Calculated properties

* CrCo2Al intermetallic (#225), +0.5% biaxial strain in the (111) plane: PBEsol average volume per atom 11.3 Å3/atom
* ordered AlSe0.5S0.5 (#160), R3m order with 17% unlike pairs: PBE+D3(BJ) average volume per atom 22.9 Å3/atom